Calculated properties

r2SCAN gives Zr4RhAg (space group Cmmm) a width of the hyperbolic region of 0.00 eV and an absorptive part ε<sub>2</sub> of the interband dielectric function averaged from 800 to 2500 nm of 48.
r2SCAN gives Au<sub>2</sub>BiAs (space group R-3m) a width of the hyperbolic region of 0.00 eV and an absorptive part ε<sub>2</sub> of the interband dielectric function averaged from 800 to 2500 nm of 65.
r2SCAN predicts that ZrPt<sub>2</sub>Ag (space group P4/mmm) has a width of the hyperbolic region of 0.04 eV and an absorptive part ε<sub>2</sub> of the interband dielectric function averaged from 800 to 2500 nm of 12.
r2SCAN predicts that Y<sub>6</sub>MgRh<sub>2</sub> (space group Immm) has a width of the hyperbolic region of 0.00 eV and an absorptive part ε<sub>2</sub> of the interband dielectric function averaged from 800 to 2500 nm of 39.
r2SCAN predicts that Nb<sub>12</sub>PdAl<sub>3</sub> (space group Pmmm) has a width of the hyperbolic region of 0.00 eV and an absorptive part ε<sub>2</sub> of the interband dielectric function averaged from 800 to 2500 nm of 62.
r2SCAN predicts that BaMg6Zn2 (space group P4/mmm) has a width of the hyperbolic region of 0.00 eV and an absorptive part ε<sub>2</sub> of the interband dielectric function averaged from 800 to 2500 nm of 45.
r2SCAN+rVV10 predicts that NiPd<sub>3</sub>Se<sub>8</sub> (space group C2/m) has a width of the hyperbolic region of 0.00 eV and an absorptive part ε<sub>2</sub> of the interband dielectric function averaged from 800 to 2500 nm of 44.
r2SCAN predicts that ZrTa<sub>5</sub> (space group Cmmm) has a width of the hyperbolic region of 0.00 eV and an absorptive part ε<sub>2</sub> of the interband dielectric function averaged from 800 to 2500 nm of 24.
r2SCAN gives Mg<sub>8</sub>IrGa<sub>2</sub> (space group C2/m) a width of the hyperbolic region of 0.00 eV and an absorptive part ε<sub>2</sub> of the interband dielectric function averaged from 800 to 2500 nm of 36.
r2SCAN gives D023 MgAg<sub>3</sub> a width of the hyperbolic region of 0.00 eV and an absorptive part ε<sub>2</sub> of the interband dielectric function averaged from 800 to 2500 nm of 36.
r2SCAN gives Mg4Ag5 (space group Immm) a width of the hyperbolic region of 0.00 eV and an absorptive part ε<sub>2</sub> of the interband dielectric function averaged from 800 to 2500 nm of 26.
r2SCAN gives Y3Mg3IrCuAg (space group P-6) a width of the hyperbolic region of 0.00 eV and an absorptive part ε<sub>2</sub> of the interband dielectric function averaged from 800 to 2500 nm of 41.
r2SCAN gives Zr6MoAu (space group I4/mmm) a width of the hyperbolic region of 0.00 eV and an absorptive part ε<sub>2</sub> of the interband dielectric function averaged from 800 to 2500 nm of 50.
r2SCAN gives Sc<sub>3</sub>MgAl<sub>2</sub> (space group P4/mmm) a width of the hyperbolic region of 0.00 eV and an absorptive part ε<sub>2</sub> of the interband dielectric function averaged from 800 to 2500 nm of 26.
r2SCAN gives Y<sub>2</sub>Cu<sub>3</sub>Au (space group Fmmm) a width of the hyperbolic region of 0.00 eV and an absorptive part ε<sub>2</sub> of the interband dielectric function averaged from 800 to 2500 nm of 41.
r2SCAN predicts that YPt<sub>2</sub>Al<sub>2</sub> (space group P4/nmm) has a width of the hyperbolic region of 0.00 eV and an absorptive part ε<sub>2</sub> of the interband dielectric function averaged from 800 to 2500 nm of 43.